Computed values

Formula, Symmetry, System, Method, Isotropic hyperfine interaction with the oxygen-17 nucleus [MHz], A_dip(¹⁷O) (A∥ = A_iso + 2A_dip) [MHz], ¹⁷O quadrupolar coupling constant CQ [MHz], Electric field gradient asymmetry parameter, Spin-up minus spin-down electron count in the atom's Voronoi cell [electrons], s-orbital spin population in the atom's PAW sphere [electrons]
Si2N2O, Cmc21, "Al on Si's site, charge 0, spin 1/2, about C1 symmetry, nucleus: O with 2 Si at 1.61 to 1.64 Å, 2.64 Å from the atom with the most spin", HSE, -11.9, -4.72, -5.18, 0.23, 0.025, 0.002